According to r2SCAN, alpha-SnS [Pnma] has a lowest optical phonon frequency at Γ (imaginary shown as negative) of 38.27 cm^-1.
At the rVV10 level, InGaSSe [P63mc] shows a calculated energy band gap of 0.26 eV.